Simulation summary

Ba3OS2 (space group P-3m1, #164), P-3m1 order with 17% unlike pairs
functional: r²SCAN+D3(BJ)-ATM
volume: 28.3 Å³ per atom

AgAu (space group R-3m, #166)
functional: SCAN+rVV10
volume: 16.8 Å³ per atom